According to DFT-r2SCAN, hcp-Ru STGB (11-21)[1-100] with Co solute (X_Ru substitutional at the GB, distance to GB plane 0.7 Å, one X atom per 0.84 nm²) (remark: this method missed its lab check) has an E_seg relative to a substitutional site in bulk Ru (negative if bound) of -0.39 eV.